r²SCAN+rVV10 predicts that the reaction [C2H2N3]* + HfCp(NMe2)3 → NMe2* + [C2H2N3]Hf(C5H5)(NMe2)2 (HfCp(NMe2)3 = (cyclopentadienyl)tris(dimethylamido)hafnium) at a full inhibitor layer of 1,2,4-triazole (bound by triazole + OH* → C2H2N3* + H2O; 3.4 per nm²), less one molecule per cell, on non-crystalline SiO2 with 4.1 surface OH groups per square nanometer (lateral cell area: 1.45 nm²) (remark: not checked against measurements; one patch of a glass that a learned potential made; the by-product is still bonded; the slab has a lower form) has a reaction energy (from the separated reactants to an intermediate that still holds the by-product) of -1.04 eV.
rev-vdW-DF2 gives the dissociation of adsorbed Ti(NH3)Cl3 into adsorbed Ti(NH2)Cl3 and H on the N/Ti-terminated TiN(100) surface (remark: this method puts whole depositions too far uphill) a reaction energy (each species adsorbed separately) of -0.58 eV.
HSE gives interstitial vanadium diffusion in m-HfO2 (path: the lowest for long-range travel along one line, charge +2) (remark: not checked against measurements) a migration barrier of 2.59 eV.
PBEsol on HSE06 geometries predicts that Ni on Si's site in 4H-SiC (P63mc) (4H polytype, charge +1, spin 1/2, on the hexagonal site of Si, about Cs symmetry) has a net spin on all the C atoms of 0.47 electrons, a net spin on all the Ni atoms of 0.42 electrons and a net spin on all the Si atoms of 0.11 electrons.
r²SCAN+rVV10 gives a vertical heterostructure of one ZrSe2 monolayer on one polar α-In2Se3-type Ga2Se3 monolayer (cells: 1×1 on 1×1, strained to fit: polar layer, polar-layer dipole: away from ZrSe2, contact side: sixfold (CN = 6)) (remark: not checked against measurements) a valence band edge of ZrSe2 relative to the vacuum below the polar layer of -4.744 eV, a conduction band offset (ZrSe2's edge minus the polar layer's) of -0.292 eV and a conduction band edge of ZrSe2 relative to the vacuum below the polar layer of -3.942 eV.
rev-vdW-DF2//r²SCAN+rVV10 predicts that the reaction [CHO2]* + MoCl5 → Cl* + [CHO2]MoCl4* at a full inhibitor layer of HCOOH (bound by HCOOH + OH* → CHO2* + H2O; 4.5 per nm²) on non-crystalline Al2O3 with 7.2 surface OH groups per square nanometer (lateral cell area: 1.11 nm²) (remark: not checked against measurements; an unconfirmed saddle; one patch of a glass that a learned potential made; the slab has a lower form) has a transition-state energy (relative to the separated reactants) of 0.05 eV and an activation barrier (from the adsorbed state) of 1.25 eV.
r²SCAN+rVV10 gives Pca2₁ ZrO2 with 12.5% Ta on cation sites and 6.25% N on anion sites (cell relaxed to zero stress, single Zr28Ta4O60N4 SQS, all units switched together through Pbcm, oxygen penetrating the cation planes) a mean travel of the anions relative to the cations of 0.685 Å and an effective charge of an anion over its travel of -2.01 e.
LAK on r²SCAN geometries gives an O atom (bonded to 2 In, 1 Ga and 1 Zn; 3.40 Å from the defect) at an O vacancy (charge +2; the missing O was bonded to 2 Ga and 1 Zn; nearest metals Ga at 2.3 Å, Zn at 2.6 Å, Ga at 3.0 Å, Ga at 3.4 Å and Zn at 3.4 Å) in amorphous InGaZnO4 (remark: such values missed their lab check; a learned potential made the glass) a quadrupole coupling C_Q of ¹⁷O of -3.29 MHz.
optB88-vdW//rev-vdW-DF2 predicts that Nb7P4 (#12) (remark: not checked against measurements) has a harmonic enthalpy of formation at 298 K (from solid Nb and black phosphorus) of -0.849 eV/atom.
r²SCAN+rVV10 with PBEsol's Born charges and ε∞ predicts that a rutile cell of 16 TiO2 formula units with 2 Ti replaced with Al and 1 O atom removed ((110) layer lattice-matched by strain to MoO2, lowest in energy of the arrangements tried, space group C2, parent rutile cell axes with a ≤ b, single domain under constant strain at 0 K) (remark: this method missed its lab check; the rutile cell can't hold a distortion that may lower it; functionals disagree on whether it's polar; for one orientation of the dopants; undoped rutile TiO2 comes out much too soft) has a mean static permittivity of 385, a static permittivity normal to the film of 53.2, a static permittivity along a of 181, a static permittivity along b of 181 and a static permittivity along c of 790.
PBEsol on HSE06 geometries predicts that a vacancy on the Ge sublattice complexed with a H interstitial defect in rutile GeO2 (#136) (charge -2, spin 1/2, about Cs symmetry, nucleus: O with 2 Ge at 1.91 to 1.92 Å, with the most spin) has an isotropic ¹⁷O hyperfine coupling a of -20.1 MHz, an axial ¹⁷O hyperfine coupling b (A∥ = a + 2b) of -82.4 MHz, a quadrupole coupling eQVzz/h of ¹⁷O of -5.73 MHz and a net spin on the atom (in its Voronoi cell) of 0.561 electrons.
r²SCAN-D4/SMD//B3LYP-D4 gives the aqueous cleavage of the Si-N bond of Si(OH)3-NH2 (a cluster model of silicon nitride) by acid hydrolysis with H3O⁺ (1 further explicit water, etchant at 1 mol/L, associative path) (remark: this method missed its lab check; with so few waters the separated reactants lie too high, so the etchant seems too reactive; ωB97M-V's Si-N barriers are far below those from measured etch rates) a Gibbs energy barrier at 25 °C (largest rise from the reactants or any minimum reached first) of 36.0 kJ/mol and a log10 of the Eyring rate per bond in s⁻¹ (25 °C, 1 mol/L of etchant) of 6.5.
r²SCAN+rVV10 gives Ge-doped polar orthorhombic ZrO2 (Pca2₁) with Ge on 6.25% of cation sites (ε_biax = +2%, (111) film, one Zr30Ge2O64 SQS, monodomain, axes: 1 long, 3 along P (P = 0 in fluorite)) (remark: the polar phase is strongly distorted) a clamped-ion piezoelectric constant e33 of 0.52 C/m², an internal-strain part of the piezoelectric constant e33 of -2.65 C/m² and a clamped-ion elastic constant C33 of 425 GPa.
ωB97M-V//r²SCAN+rVV10 predicts that the etch reaction ZrF4(s) + 2 HBr(g) → ZrF2Br2(g) + 2 HF(g) of ZrF4 (bulk) (C2/c) (remark: only r2SCAN+rVV10 has a lab check's verdict) has an overall reaction energy per atom removed of 3.05 eV.
r²SCAN on rescaled PBEsol geometries gives a free-standing 0.78 nm diameter [100] nanowire of CoAl (Pm-3m) (12 atoms per repeat, as Al6Co6) (remark: not checked against measurements) an excess energy over the bulk crystal (0 K) of 1.028 eV/atom and an excess energy per nominal surface area (0 K) of 2.86 J/m².
GGA-PBEsol predicts that the coincidence interface of C54 TiSi2(001) with Ru(0001) (matched at 1:3 surface cells, rotated by 29.9°, Ru strained by 2% and 1.4%, with a the shortest axis and c the longest) (remark: the same calculation in r2SCAN missed its lab check; an idealized interface) has a work of adhesion of 5.19 J/m².
LC-ωPBE-D3(BJ)/SMD//B3LYP-D4 predicts that the aqueous cleavage of the Si-C bond of SiF3-CH3 (a cluster model of a low-k organosilicate) by F⁻ (1 further explicit water, etchant at 1 mol/L, associative path) (remark: this method missed its lab check; the change with temperature is unreliable; with so few waters the separated reactants lie too high, so the etchant seems too reactive) has a log10 of the Eyring rate per bond in s⁻¹ (80 °C, 1 mol/L of etchant) of -6.6.
rev-vdW-DF2 predicts that the reaction MoCp(CO)2(NO)* + O* → MoCp(CO)(NO)* + CO2* on Mo(110) (remark: this method puts whole depositions too far uphill) has a reaction energy (each species adsorbed separately) of 1.43 eV.
r²SCAN gives interstitial C at the asymmetric 52.2° grain boundary (3 -4 0)/(2 -11 10) (Σ75) in CsCl-type NiAl (site ranked 77 of 108 from the most stable by a learned potential, 0.81 solute atoms per nm²) (remark: may depend on the cell's size) a shortest C-Ni distance of 1.82 Å and a Voronoi volume of the C solute of 7.7 Å³.
CCSD(T)//ωB97X-D3(BJ) gives the gas-phase dissociation NsBu2 → CH3CH2CH(CH3)NC(CH3)CH2CH3 + H (parent molecule: di-sec-butylaminyl radical) (remark: not checked against measurements) a bond dissociation energy at 0 K of 1.19 eV.
HSE06 on r²SCAN geometries gives an O atom (of a hydroxyl; neighbours Zn at 2.02 Å (which has 3 O), Zn at 2.06 Å (5 O), In at 2.29 Å (5 O); H at 0.978 Å; 0.98 Å from the defect) at interstitial H (charge -1; as a hydroxyl; nearest metals Zn at 2.3 Å, Zn at 2.3 Å, Zn at 2.5 Å, In at 2.7 Å and In at 3.1 Å) in non-crystalline In–Ga–Zn oxide with [In]:[Ga]:[Zn] = 4:2:3 (remark: such values missed their lab check; a learned potential made the glass; it may ionize in a larger cell; metals trap two of the electrons, and in HSE06 such forms are almost never as stable as charge +1) a quadrupole coupling C_Q of ¹⁷O of -5.02 MHz and a field-gradient asymmetry η of 0.25.
r²SCAN+rVV10 gives the reaction Br(g) → Br(surface) on Al(110) slab, initially bare, with Br surface coverage of 17.8 atoms per square nanometre (lateral cell area of 0.90 nm²) (remark: this method missed its lab check; a rebuilt layer, which a real surface needn't reach) a mean reaction energy (from zero up to this coverage) of -2.99 eV.
harmonic transition-state theory on r²SCAN+rVV10//rev-vdW-DF2 gives the reaction AlBr* → Al* + Br* on Al-terminated Al3Ti(110) (remark: the same calculation in rev-vdW-DF2 missed its lab check on barriers) a log10 of the forward rate constant in s⁻¹ (200 °C) of 4.5, a log10 of the forward rate constant in s⁻¹ (300 °C) of 5.9, a log10 of the forward rate constant in s⁻¹ (400 °C) of 6.9, a log10 of the backward rate constant in s⁻¹ (300 °C, per site at unit coverages) of 8.3 and a log10 of the reaction probability per collision from the gas (300 °C) of 0.0.
RPBE//rev-vdW-DF2 predicts that CH3NC(CH2)NCH3 adsorbed on Si-terminated CoSi2(111) precovered with 16.1 Si per nm² (1.12 nm² cell) (remark: the same calculation in rev-vdW-DF2 missed its lab check on clean surfaces) has a formation energy (against CH4(g), NH3(g) and H2(g)) of 6.02 eV and a change in adsorption energy from the clean surface (positive if weaker) of 0.24 eV.
ωB97M-V/SMD//B3LYP-D4 predicts that Si–Si bond rupture in aqueous medium with F⁻ as the etching species (silicon represented by the cluster SiH2(SiH3)–SiH3) (1 M etchant, 3 more waters treated explicitly, associative channel) (remark: this method missed its lab check) has an electronic energy of the reactant complex relative to the separated reactants of -20.9 kJ/mol, an electronic energy of the first transition state relative to the separated reactants (Si-F forms) of 2.4 kJ/mol, an electronic energy of the first intermediate relative to the separated reactants (adduct) of -4.2 kJ/mol, an electronic energy of the second intermediate relative to the separated reactants (with the bond broken and a new group on the center) of 36.3 kJ/mol, an electronic energy of the third transition state relative to the separated reactants (Si-O forms and H transfer) of 47.0 kJ/mol and an electronic energy of the product complex relative to the separated reactants of -85.4 kJ/mol.
HSE06 on r²SCAN+rVV10 geometries gives a free-standing Hf0.5Zr0.5O2 slab (parent phase: tetragonal P42/nmc, orientation: (112), cation layers: 8) (clean film at a biaxial strain of +3%, Hf planes alternating with Zr planes, indexed to a 3.6 × 3.6 × 5.2 Å bulk cell) (remark: this method missed its lab check; it may have no barrier to the lower form; only metastable; the k-mesh can miss a band edge) an ionisation energy (from the bulk band edge, mean of both faces) of 7.71 eV.
r²SCAN+rVV10 predicts that the TiN/o-Hf0.5Zr0.5O2/TiN stack in short circuit ((001)-oriented Pca2_1 film, Ti-terminated (111) electrodes) (8 cation planes thick, ordered alloy, rock-salt TiN strained to fit the film, abrupt single-domain model, polarization counted from cubic fluorite, polarized from bottom to top, with one O vacancy between cation planes 1 and 2 from the bottom, on a site that is threefold in the bulk, one per 79 Å², neutral cell, planes counted from the interface that the polarization points away from) (remark: not checked against measurements; the film became distorted at an interface) has an out-of-plane polar cation-anion offset in cation plane 2 of 0.25 Å, an out-of-plane polar cation-anion offset in cation plane 3 of 0.26 Å, an out-of-plane polar cation-anion offset in cation plane 4 of 0.26 Å, an out-of-plane polar cation-anion offset in cation plane 5 of 0.26 Å, an out-of-plane polar cation-anion offset in cation plane 6 of 0.26 Å and an out-of-plane polar cation-anion offset in cation plane 7 of 0.17 Å.
r²SCAN predicts that an In atom (bonded to 6 O; 2.80 Å from the defect) at interstitial H (charge -1; as H on metal; nearest metals In at 1.8 Å, Zn at 1.9 Å, In at 2.5 Å, In at 2.8 Å and Zn at 2.8 Å) in non-crystalline In-Zn oxide of metal composition In:Zn = 1:1 (remark: not checked against measurements; a learned potential made the glass; usually not the lowest form at this charge; without the cell's charged background, about 0.2 eV higher per unit of positive charge; with the core hole its sign may differ) has an initial-state In 1s binding-energy shift (relative to its element's mean in the defect-free film) of -0.05 eV and an initial-state In 1s binding-energy shift (relative to the same atom without the defect) of -0.09 eV.
optB88-vdW//rev-vdW-DF2 predicts that the reaction SiH4* → SiH3* + H* on Si-terminated tetragonal MoSi2(112) precovered with 12.1 O per nm² (1.24 nm² cell) (remark: the same calculation in rev-vdW-DF2 missed its lab check on clean surfaces' barriers; the layer has a lower arrangement that the search missed; the barrier may be too high, as the path starts above the reactants' lowest state; the surface itself rearranges; the layer rearranges into a higher form than its reference, and a lower one may exist; may include a further rebuilding of the surface) has an energy of the transition state relative to the gas-phase reactant of 1.02 eV.
TASK on r²SCAN geometries predicts that GaN (P63mc) with Si on 1.39% of the Ga sites (6.1×10²⁰ cm⁻³) (periodic array of neutral dopants, at the undoped r2SCAN lattice, no spin-orbit coupling) (remark: not checked against measurements) has a Fermi level above the conduction band edge of 0.939 eV.
r²SCAN predicts that a vacancy on the N sublattice complexed with a vacancy on the Si sublattice in β-Si3N4 (3-coordinate N site, mean N–Si bond length 1.74 Å, spin-only moments 0 μB (charge -1) and 1 μB (charge -2), charge -2 in a higher-lying local minimum) (remark: one charge is never the lowest (negative U); such values missed their lab check) has a relaxation energy (charge -2, from the geometry of charge -1) of 3.07 eV.
DD-RSH-CAM predicts that substitutional Ge on the S site in 2H-WS2 has a transition level above valence band (0/-1) of 0.26 eV, a transition level below conduction band (0/-1) of 1.36 eV, a transition level above valence band (-1/-2) of 1.02 eV and a transition level below conduction band (-1/-2) of 0.59 eV.